Simulation summary

PBEsol + transition-state theory with r²SCAN vibrations run on adsorbed Si atom on Si-terminated NiSi(101) (MnP structure), lowest-energy displacement pattern found for the top atoms in the termination's own unit cell (remark: the same calculation in r2SCAN missed its lab check on pure metals' adatoms; the barrier is too low for transition-state theory; this form of the face wouldn't be stable in equilibrium) finished: log10 of the defect diffusivity along [010] in cm²/s at 300 °C = -2.9
r²SCAN+SOC run on beta-SrSi2 (space group I41/amd), r2SCAN structure finished: average Fermi velocity = 6.58 ×10⁵ m/s
r²SCAN-D4//PBE0-D3(BJ) run on gas-phase reaction GaMe2(CH2tBu) → GaMe2 + CH2tBu (remark: not checked against measurements) finished: BDE at 298 K = 278.1 kJ mol⁻¹
r²SCAN ΔSCF on HSE06+D3(BJ) geometries run on single-layer WSe₂ with an amorphous Al₂O₃ overlayer, Al atom (bonded to 4 O at 1.69 to 1.78 Å; 6.1 Å into the amorphous Al2O3 from the interface) in a stack (remark: atoms' shifts narrowly missed their lab check; one small model of the interface; the frozen core made Al's shifts 12% off in test molecules) finished: aluminum 2p binding energy minus its average over the interior of the amorphous Al₂O₃ layer = -0.21 eV
ωB97M-V/SMD//B3LYP-D4 run on the aqueous cleavage of the Ge-Ge bond of GeH2(GeH3)-GeH3 (a cluster model of germanium) by OH⁻ with N(CH3)4⁺, 3 further explicit waters, etchant at 1 mol/L, its parts already together, direct path with no adduct (remark: this method missed its lab check; ωB97M-V's barriers for Ge and SiGe are far above those from measured etch rates) finished: ΔE‡_elec(gas) contribution to ΔG‡ (25 °C) = 2.4 kJ mol⁻¹, implicit solvation contribution to the free energy barrier at 25 °C = 52.6 kJ mol⁻¹, ΔZPE‡ at 25 °C = -6.4 kJ mol⁻¹, thermal contribution to the activation enthalpy (excluding zero-point energy) at 25 °C = 1.0 kJ mol⁻¹, entropic contribution (−TΔS‡) to the Gibbs free energy of activation at 25 °C = 50.9 kJ mol⁻¹
r²SCAN+rVV10//rev-vdW-DF2 run on the reaction MoOF* → MoF* + O* on Mo(321) (remark: this method puts whole depositions too far uphill) finished: reaction energy with each species adsorbed separately = -0.07 eV
ωB97X-D3(BJ) run on the gas-phase protolysis Al(CH3)2Cl + HI → Al(CH3)ClI + CH4 finished: length of the first reactant's aluminum–carbon bond undergoing reaction = 1.94 Å, Mayer bond index for the Al-C bond that reacts in the first reactant = 1.10, q_Hirshfeld(Al) in the first reactant = 0.58 e, length of the reacting H–I bond in the second reactant = 1.61 Å, Mayer bond order (MBO) of the reactive H–I bond in the second reactant = 0.99
ωB97M-V without VV10//ωB97X-D3(BJ) run on gaseous Ta(NMe2), name: (dimethylamido)tantalum (remark: not checked against measurements) finished: mean static electronic polarizability volume α′ = 17.4 Å^3
DFT-r2SCAN run on Cl at the coincidence interface of Mo(110) with Si-terminated 3C-SiC(111), one solute atom per 0.84 nm², matched at 6:5 surface cells, rotated by 19.5°, SiC strained by 2.3% and 0.2% (remark: not checked against measurements; an idealized interface, with no sites tried inside the SiC; includes a transfer of charge that parted faces wouldn't have) finished: solute segregation energy to the free SiC fracture surface relative to a substitutional site in bulk Mo (negative if bound) = -6.60 eV
LAK on r²SCAN geometries run on amorphous InGaZnO₄ generated with a cooling rate of 3 K/ps, H atom (of a hydroxyl; nearest O at 0.979 and 2.00 Å; its O has Ga at 1.94 Å (which has 4 O), Zn at 2.08 Å (4 O), In at 2.46 Å (5 O)) at interstitial H (charge -1; as a hydroxyl; nearest metals Ga at 2.4 Å, In at 2.4 Å, Zn at 2.4 Å, In at 2.7 Å and Ga at 3.4 Å) (remark: such values missed their lab check, which had only other elements; a learned potential made the glass; metals trap two of the electrons, and in HSE06 such forms are almost never as stable as charge +1; includes a lasting rearrangement of the glass) finished: C_Q(²H) = 0.255 MHz, electric field gradient asymmetry parameter = 0.01
HSE06-D3(BJ)//r²SCAN+rVV10 run on methylated amorphous SiO2 (a model of SiOCH), with 2.8 Si-CH3 and 1.4 OH per nm², reaction OctPO3H2 → C8H18O3P* + H* (by O-H scission, opening one of the surface's Si-O bonds; OctPO3H2 = octylphosphonic acid), 2.90 nm² cell (remark: not checked against measurements; one patch of a glass that a learned potential made; the slab may have a lower form) finished: reaction energy from the separated reactants to the adsorbed products, with the surface annealed = -0.34 eV
transition-state theory on r²SCAN+rVV10 run on clean Ru(0001), reaction Ru(EtCp)(dmpd) → C14H19Ru* + H* (by C-H scission; Ru(EtCp)(dmpd) = (2,4-dimethylpentadienyl)(ethylcyclopentadienyl)ruthenium) at a full inhibitor layer of 3-hexyne (bound by hexyne → C6H9* + ½ H2; 3.2 per nm²), less one molecule per cell,, surface cell area 1.57 nm², p = 10 Pa (remark: not checked against measurements; an unconfirmed saddle; with estimated vibrations) finished: Arrhenius Ea of the reaction from the adsorbed state at 250 °C = 0.98 eV, lg(A/s⁻¹) for the forward reaction of the adsorbed reactant, T = 250 °C = 14.0, log10 k_fwd (k_fwd in s⁻¹, adsorbed reactant) at 250 °C = 4.5, log10 of the reverse rate constant in s⁻¹ at 250 °C = 8.2, log10 of the fraction of impinging molecules that react at 250 °C = -9.4
DFT-r2SCAN run on CoSi (space group P213), Zn on Si's site (remark: not checked against measurements) finished: E_f − E_f,min for Zn sites, Co-rich limit bounded by zero native defect formation energy = 0.00 eV, E_f − E_f,min for Zn sites, Si-rich limit bounded by zero native defect formation energy = 0.58 eV, defect formation energy relative to the lowest-energy Zn site, with chemical potentials halfway between their extremes = 0.00 eV
DD-PBE0 on r²SCAN geometries run on an extra Ga atom in amorphous SiO2 of ordinary density, built by bond switching, charge +1, mean over cells (remark: not checked against measurements; the glass is a bond-switching model) finished: migration energy barrier to a distance of 10 Å, referenced to the lowest site = 0.62 eV
r²SCAN+rVV10 run on polar orthorhombic (Pca21) ZrO2 with V on 12.5% of the cation sites and compensating vacancies on 3.12% of the cation sites, stress-free, one quasi-random Zr27V4O64 cell, uniform polarization reversal through the tetragonal structure (remark: not checked against measurements; the tetragonal structure is distorted) finished: ferroelectric switching barrier = 70.3 meV per formula unit, energy offset of the reversed-polarization state from the starting state, without dopant migration = 46.5 meV per formula unit, spontaneous polarisation along c, taken as half the switched charge = 38.3 μC/cm²
LAK + Landauer transport run on O in fcc Al (at the Σ3 (111)[11̄0] coherent twin STGB), interstitial impurity, 7.24 impurity atoms per nm² (remark: the same calculation in r2SCAN missed its lab check on pure metals' clean boundaries; the solute hardly binds there; the solute's site lies off the boundary plane; may not be converged) finished: additional specific resistance due to the solute = 0.719 fΩ m², area-normalized resistance = 0.853 fΩ m², ⟨R⟩, average electron reflection probability = 53.9 %, ballistic Landauer conductance per unit area = 0.6313 ×10¹⁵ S/m²
ωB97M-V/C-PCM//B3LYP-D4 run on the aqueous cleavage of the Ge-O bond of GeH2(SiH3)-OH (a cluster model of SiGe) by HF2⁻, 3 further explicit waters, etchant at 1 mol/L, an alternative to the lowest path found, associative path (remark: this method missed its lab check; rough, as a constrained structure stands in for a saddle) finished: ΔG‡ at 25 °C (maximum rise in G from the reactants or any prior minimum) = 60.5 kJ mol⁻¹
HSE06 on r²SCAN+rVV10 geometries run on (112̄0)-oriented 180° domain wall in GaN with the wurtzite structure, armchair 180° wall, a-lattice strained biaxially by +5%, ⊥ Ps (remark: not checked against measurements) finished: domain wall energy = 264.7 mJ/m², areal energy barrier for rigid domain-wall motion by one step = 229.4 mJ/m²
HSE06 on r²SCAN+rVV10 geometries run on the 180° domain wall on (010) in polar orthorhombic (Pca21) Hf0.5Zr0.5O2, with the tetragonal pattern reversed and the polar layers in register, which is locally Pbca, cations ordered in planes that alternate along a (remark: not checked against measurements) finished: domain wall energy = -9.7 mJ/m², Eb for moving the whole wall by one step via oxygen crossing the cation plane = 246.0 mJ/m²
a collision-limit estimate on PBE0-D3(BJ) run on gas-phase reaction ReCl6 → ReCl5 + Cl (remark: not checked against measurements; spin-orbit coupling is treated only roughly) finished: log10 of an upper bound on the high-pressure rate constant in s⁻¹ at 200 °C = 3.0, log10 of an upper bound on the high-pressure rate constant in s⁻¹ at 300 °C = 5.5, log10 of an upper bound on the high-pressure rate constant in s⁻¹ at 400 °C = 7.2
DFT-HSE06 run on bixbyite In2O3 (space group Ia-3), Ga on In's site, S6-symmetric In site, charge +2 finished: Ga–O distance to the 2 nearest O neighbors = 1.87 Å, d(Ga–O) for the 3rd nearest O atom = 1.89 Å, Ga–O distance (4th nearest O atom) = 2.09 Å, Ga–O distance (5th nearest O atom) = 2.13 Å, Ga–O distance (6th nearest O atom) = 2.46 Å
r²SCAN-D4//ωB97X-D3(BJ) run on electron-impact ion-pair formation from gas-phase RuHCl giving RuCl⁺ and H⁻ (remark: not checked against measurements; a ground state's spin is unsure) finished: 0 K thermochemical threshold energy = 9.95 eV
ωB97M-V//ωB97X-D3(BJ) run on gaseous ZrF4(AsH3), name: (arsine)tetrafluorozirconium finished: As 4p component of the MO emptied upon vertical ionization = 60 %, F 2p component of the MO emptied upon vertical ionization = 14 %, H 1s component of the MO emptied upon vertical ionization = 11 %, As 4s component of the MO emptied upon vertical ionization = 10 %, root-mean-square radius of the orbital emptied on vertical ionisation = 1.8 Å
DFT-HSE06 run on silicon in place of carbon close to where SiO₂ meets the polar surfaces of the 4H polytype of SiC, distance 0.4 Å into the 4H-SiC layer from interface 2, 4H-SiC C-face (0001̄) / SiO₂, site with 4 bonds to Si (remark: one site in one model; includes a wider rearrangement of the stack; not converged with the cell's size; this method missed its lab check) finished: U_eff (q = -1) = -1.90 eV